Simulation summary

Q: What does CHGNet 0.3.0 (machine-learned potential) give for Li2TaNbO6 (R3)?
A: The mean atomic volume is 11.0 Å³/atom.

Q: What does DFT-PBE give for a (1 0 0) slab of orthorhombic copper germanium selenide (Imm2, No. 44) (8.1-Å-thick slab)?
A: The γ_surf is 0.26 J/m².

Q: What does DFT-r2SCAN give for a neutral P monovacancy (V_{P}) (site 2 of 6) in Al₅InP₆ (P3m1, No. 156) (48 atoms per supercell, pure elements as reference)?
A: The defect formation enthalpy ΔHf is 4.55 eV.

Q: What does PW91 give for a (0 1 0) slab of Al₃GaPSb₃ (Cm, No. 8) (10.6-Å-thick slab)?
A: The ionization energy is 4.78 eV.

Task: estimate the DFT-r2SCAN result for a (101̄0) slab of cesium dichloroiodate (CsICl₂) (R3̄m, No. 166) (3.6-Å-thick slab).
Answer: γ_surf 0.12 J/m²

Q: What does DFT-PBE give for the (110) surface of SnHfO4 (I41md) (4.8 Å film)?
A: The γ_surf is 1.15 J/m².

Q: What does revPBE give for a (0 1 0) slab of Hf₃CN₂ (Immm, No. 71) (9.1-Å-thick slab) (remark: doubtful: it includes the strain energy of another functional's geometry)?
A: The γ_surf is 1.38 J/m².

Q: What does DFT (LDA) give for a neutral Nb monovacancy (V_{Nb}) in NbHfCN (R3m, No. 160) (28 atoms per supercell, pure elements as reference)?
A: The defect formation enthalpy ΔHf is 3.93 eV.

Q: What does DFT-r2SCAN give for Sn₂Cu₅Ag (Pmm2, No. 25)?
A: The unit-cell edge length a is 4.330 Å, the b is 5.789 Å and the c lattice constant is 4.760 Å.

Task: estimate the r²SCAN+rVV10 result for TiSi (Cmmm).
Answer: formation enthalpy -0.56 eV/atom
In the lab, TiSi (Pnma) shows a formation enthalpy of -164.6 kJ/mol (298 K).

Q: What does rev-vdW-DF2 give for GeBiSbTe₄ (Pm, No. 6) (remark: doubtful: the gap is so narrow that the bands may be inverted)?
A: The me* is 0.14 m_0.

Task: estimate the rev-vdW-DF2 result for a neutral Cr monovacancy (V_{Cr}) in CrMoTe₄ (P6̄m2, No. 187) (24-atom host supercell).
Answer: mean radial shift ⟨Δr⟩ of the defect's first neighbours (negative if inward) 0.019 Å and maximum atomic displacement in the host lattice 0.147 Å

Q: What does PET-OMat-S (machine-learned potential) give for a Se-for-I substitution (Se_{I}) in silver monoiodide (AgI) (I4/mmm, No. 139) ((001)-oriented, in-plane biaxial strain of -0.8%, 1 of 16 sites doped)?
A: The energy of substitution is 0.55 eV.

Q: What does DFT-r2SCAN give for Cl substituting for F in LiF (Fm-3m) (1 in 27)?
A: The unit-cell edge length a is 4.049 Å, the mean dopant–neighbour distance over the 6 closest atoms is 2.218 Å and the ΔV_atom/V_atom is 4.503 %.

Task: estimate the DFT-PBE result for a (112̄0) slab of copper indium selenide (CuInSe₂) (R3m, No. 160) (8.3-Å-thick slab).
Answer: average nearest-neighbor distance 2.462 Å, z_max − z_min of the slab's atomic positions 6.770 Å and smallest interatomic separation 2.348 Å

Q: What does vdW-DF-C09 give for the (110) surface of AlTaO4 (I41md) (9.2 Å film) (remark: doubtful: it includes the strain energy of another functional's geometry)?
A: The γ_surf is 1.61 J/m².